| Crystal | Space group | System | Theory | Shortest interatomic distance to Hf in the bulk crystal [Å] | Löwdin charge of Hf in the bulk [e] |
|---|---|---|---|---|---|
| W | #229 | Hf substituting for W at a ⟨100⟩ edge dislocation, Burgers vector ⟨100⟩, line along ⟨011⟩, glide plane (011), one defect per 8.9 Å of line | PBEsol | 2.77 | -0.13 |